First-principles data

Q: What does PBEsol give for germanium substituting for tin (site 2 of 3) in Ag1 Ca2 Sn4 Zn3 (C222, #21) (substituted fraction x = 1/12)?
A: The substitution energy is 0.03 eV.